Computed values

According to a collision-limit estimate on PBE0-D3(BJ), the gas-phase reaction Ag(C5Me5) → Ag + C5Me5 (remark: not checked against measurements) has a log10 of the upper-bound first-order rate constant (s⁻¹) in the high-pressure limit at 200 °C of 5.9, a log10 of the upper-bound first-order rate constant (s⁻¹) in the high-pressure limit at 300 °C of 7.9 and a log10 of the upper-bound first-order rate constant (s⁻¹) in the high-pressure limit at 400 °C of 9.2.
According to a collision-limit estimate on PBE0-D3(BJ), the gas-phase reaction SnMe3(NSi2H6) → SnMe3 + NSi2H6 (NSi2H6: disilylamido) (remark: not checked against measurements) has a log10 of the upper-bound first-order rate constant (s⁻¹) in the high-pressure limit at 200 °C of -19.6, a log10 of the upper-bound first-order rate constant (s⁻¹) in the high-pressure limit at 300 °C of -12.8 and a log10 of the upper-bound first-order rate constant (s⁻¹) in the high-pressure limit at 400 °C of -8.0.
At the a collision-limit estimate on CCSD(T)//PBE0-D3(BJ) level, the gas-phase reaction ZrCl4(PMe3) → ZrCl4 + PMe3 (remark: not checked against measurements) shows a log10 of the upper-bound first-order rate constant (s⁻¹) in the high-pressure limit at 200 °C of 7.4, a log10 of the upper-bound first-order rate constant (s⁻¹) in the high-pressure limit at 300 °C of 9.3 and a log10 of the upper-bound first-order rate constant (s⁻¹) in the high-pressure limit at 400 °C of 10.6.
According to a collision-limit estimate on PBE0-D3(BJ), the gas-phase reaction SnH3(NCO) → SnH3 + NCO (remark: not checked against measurements) has a log10 of the upper-bound first-order rate constant (s⁻¹) in the high-pressure limit at 200 °C of -23.8, a log10 of the upper-bound first-order rate constant (s⁻¹) in the high-pressure limit at 300 °C of -16.6 and a log10 of the upper-bound first-order rate constant (s⁻¹) in the high-pressure limit at 400 °C of -11.6.
According to a collision-limit estimate on PBE0-D3(BJ), the gas-phase reaction IrCl(PF3)2 → Ir(PF3)2 + Cl (remark: not checked against measurements) has a log10 of the upper-bound first-order rate constant (s⁻¹) in the high-pressure limit at 200 °C of -29.5, a log10 of the upper-bound first-order rate constant (s⁻¹) in the high-pressure limit at 300 °C of -21.2 and a log10 of the upper-bound first-order rate constant (s⁻¹) in the high-pressure limit at 400 °C of -15.4.
At the a collision-limit estimate on CCSD(T)//PBE0-D3(BJ) level, the gas-phase reaction TaF4Br → TaF4 + Br (remark: not checked against measurements) shows a log10 of the upper-bound first-order rate constant (s⁻¹) in the high-pressure limit at 200 °C of -21.4, a log10 of the upper-bound first-order rate constant (s⁻¹) in the high-pressure limit at 300 °C of -14.7 and a log10 of the upper-bound first-order rate constant (s⁻¹) in the high-pressure limit at 400 °C of -10.0.
According to a collision-limit estimate on ωB97M-V//PBE0-D3(BJ), the gas-phase reaction ReCp(CO)2(py) → ReCp(CO)2 + pyridine (py: pyridine) (remark: not checked against measurements) has a log10 of the upper-bound first-order rate constant (s⁻¹) in the high-pressure limit at 200 °C of -1.3, a log10 of the upper-bound first-order rate constant (s⁻¹) in the high-pressure limit at 300 °C of 2.2 and a log10 of the upper-bound first-order rate constant (s⁻¹) in the high-pressure limit at 400 °C of 4.7.
At the a collision-limit estimate on ωB97M(2)//PBE0-D3(BJ) level, the gas-phase reaction GaH2(CF3) → GaH(CF3) + H (remark: not checked against measurements) shows a log10 of the upper-bound first-order rate constant (s⁻¹) in the high-pressure limit at 200 °C of -20.8, a log10 of the upper-bound first-order rate constant (s⁻¹) in the high-pressure limit at 300 °C of -14.2 and a log10 of the upper-bound first-order rate constant (s⁻¹) in the high-pressure limit at 400 °C of -9.6.